crystal  symmetry  system  method  remark  result
a-Co80Si20  -  melt-quenched, begun with parallel moments  r²SCAN on PBEsol geometries  this functional tends to overestimate metals' moments; a learned potential made the glass  N(EF) 0.77 states/(eV atom)
CuAl2  No. 140  suspended (110)-oriented film, 0.57 nm in thickness,, 5 atomic layers, Al termination on both faces, as-cut d12 = 1.35 Å to the subsurface Al layer, ordered Cl overlayer on the top face, coverage 4.9 atoms nm⁻²  r²SCAN  -  density of states at the Fermi energy per conductor atom 0.443 states/(eV atom)